Computed values

transition-state theory on HSE06-D3(BJ)//r²SCAN+rVV10 gives the reaction O-H* + SiH2Cl2 → O-SiH2Cl* + HCl (first ligand exchange) on hydroxylated wurtzite ZnO(10-10) with 3.0 terminal OH, 3.0 bridging OH and 3.0 H2O per nm² (surface supercell of 1.34 nm²) (remark: r2SCAN+rVV10 missed its lab check on barriers; a higher saddle may lie on the way) a log10 of the rate constant in s⁻¹ from the adsorbed state at 400 °C of 6.7.

transition-state theory on HSE06-D3(BJ)//r²SCAN+rVV10 predicts that the reaction O-H* + O-In(OH)2* → (O)2In(OH)* + H2O (condensation; following O-H* + InMe3 → O-InMe2* + CH4 and then O-InMe2* + H2O → O-InMe(OH)* + CH4 and then O-InMe(OH)* + H2O → O-In(OH)2* + CH4; the grafted In is bonded to one O and two OH of the surface) on α-Al2O3(0001) bearing 15.3 bridging OH per nm² (hydroxylated) (simulation cell of area 1.37 nm²) (remark: not checked against measurements; the products lie above the transition state) has a barrier-crossing rate constant at 100 °C expressed as log10(k/s⁻¹) of 3.5, a barrier-crossing rate constant at 200 °C expressed as log10(k/s⁻¹) of 5.4, a barrier-crossing rate constant at 300 °C expressed as log10(k/s⁻¹) of 6.7 and a barrier-crossing rate constant at 400 °C expressed as log10(k/s⁻¹) of 7.6.